Simulation summary

Formula & Theory & Remark & Result \\
\hline
F-43m GaAs(110) on P-4m2 AlInAs2(100) [zincblende (110)], fit 3 & r2SCAN+rVV10 with dielectric-dependent hybrid r2SCAN band edges & this method missed its lab check & valence offset (film less substrate) 0.22 eV; conduction offset (film less substrate) -0.02 eV \\
In(101)–Si3N4(0001) (β-silicon nitride type) interface & r2SCAN+rVV10 & - & spacing 2.32 Å \\
Tl(10-10)/1L MoSSe (Se side down) junction & r2SCAN+rVV10 & - & unrelaxed work of separation 0.418 J/m²; spacing 3.069 Å; work function of the contact 3.654 eV; change of vacuum level on adding the sheet 1.213 eV \\
Ru(0001)–ruthenium diboride-structured RuB2(210) interface & r2SCAN+rVV10 & - & spacing 1.42 Å \\